Computed values

Sc diffusion in bulk hcp Ru was studied in r2SCAN (remark: this method missed its lab check), where its Sc–V pair migration energy (Ru sites) equals 2.33 eV. interfacial diffusion of Sc at the Ru(0001)/TiN(111) coincidence interface with Ti-terminated TiN (periodic interface cell with 16:13 surface cells, 13.9° between the lattices, TiN strain 0.3% × 0.3%) was studied in RPBE (remark: the same calculation in r2SCAN missed its lab check; an idealized interface), where its Em(Sc_Ru–V_Ru) along [2-1-10] equals 2.43 eV and its Em(Sc_Ru–V_Ru) along [01-10] equals 2.43 eV.